* Pb4SnSe3Te2 [R-3m]: HSE06 calculated direct gap E_g,dir 0.705 eV
* AlGaTeSSe [Pc], +1.12% shear strain between [100] and [010]: HSE06 calculated direct gap E_g,dir 2.893 eV
* Ba9Ge4O [I4/m], +1.5% uniaxial strain along [001], other dimensions held: HSE06 calculated direct gap E_g,dir 0.517 eV, E(ε) − E(0) 1.214 meV atom⁻¹, axial stress under uniaxial loading (tensile positive) 0.796 GPa
* C4H9NO2Se [P-1], +1% uniaxial strain along [010], other dimensions held: DD-r2SCANH calculated direct gap E_g,dir 6.966 eV
* ordered Cd0.125Zn0.875O [P3m1]: vdW-DF-cx calculated direct gap E_g,dir 0.670 eV
* Li2AgF3 [P-3m1], at 3 GPa: r2SCANh calculated direct gap E_g,dir 3.898 eV, median optical transition energy 12.04 eV
* Ge4SeTe3 [Pmc21], -1.5% biaxial strain in the (001) plane: GLLB-SC calculated direct gap E_g,dir 0.729 eV
* Al4ZrGeS10 [Amm2], +0.5% biaxial strain in the (100) plane: MN12-SX calculated direct gap E_g,dir 1.416 eV